| compound | case | functional | remark | Pb contribution to the conduction band minimum [%] | CBM exchange splitting ΔE_ex (minority − majority) [eV] |
|---|---|---|---|---|---|
| In2O3 (Ia-3) with Pb on 3.12% of the In sites (9.5×10²⁰ cm⁻³) | periodic array of neutral dopants, site beside 6 O, at the undoped r2SCAN lattice, site symmetry 2, no spin-orbit coupling | r²SCAN | not checked against measurements; another form is close in energy, and other methods may prefer it; its carriers are neither clearly free nor bound | 9.7 | 0.020 |